DFT results

We ran r2SCAN on C(O) in MgLa2GeO6 (space group R-3) (16.7% C) and found that its total spin moment per cell is 2 μ_B and its maximum atom-resolved spin moment is 1.054 μ_B.